DFT results

- MgBaF2Br2 (Cm, #8): DFT (r2SCAN) enthalpy of formation -3.10 eV/atom